crystal; symmetry; method; result
Ag5Fe2F12; C2/m; r²SCAN+U; largest spin moment within a sphere 4.00 μB
AgPS2; R-3; r2SCAN; electron effective mass 2.20 m_e
Y6C2OSe3; C2/m; r2SCAN; "interband ε2 (0.5 eV) 14; interband ε2 (0.75 eV) 4.1; interband ε2 (1 eV) 3.0; interband ε2 (1.25 eV) 2.0; interband ε2 (1.5 eV) 2.9; interband ε2 (2 eV) 4.1"
Tl3CuZn2F9; C2/m; r²SCAN+U; "quadrupole coupling size (Zn) 5.23 MHz; highest NQR line (Zn) 1.57 MHz"
In2PdSc; Cmcm; r2SCAN; "permittivity at 633 nm (ε1) -0.91; permittivity at 633 nm (ε2) 17"
AmB4O7; Pmn21; r²SCAN shifted to the HSE06 gap; "refractive index at long wavelengths 1.84; electronic permittivity 3.40; refractive index at 589 nm 1.87; birefringence at long wavelengths 0.007; birefringence at 589 nm 0.008; Abbe number 37"
AlHg2AgTe4; I-42m; r²SCAN+rVV10; "field gradient Vzz (Te) -16.7 ×10²¹ V/m²; field gradient's asymmetry (Te) 0.21"
MnTi8Ge2; Immm; r2SCAN; theoretical band gap 0.00 eV